We ran rev-vdW-DF2 on a sheet of BAs (No. 156) (4-layer slab) (remark: doubtful) and found that its valence band maximum below the vacuum level is 4.98 eV.